Formula & Symmetry & System & Method & Result \\
\hline
CdClF2Tl & P4mm, #99 & Br at the Cl position, 25% Br & HSE & computed largest gap near EF 3.375 eV; computed HOMO-LUMO gap 3.375 eV \\
Al4Au3Ca2Si2 & Cmmm, #65 & - & GGA-PBEsol & density of electronic states g(E) within roughly 0.4 eV on either side of the Fermi level 0.324 states/eV per atom \\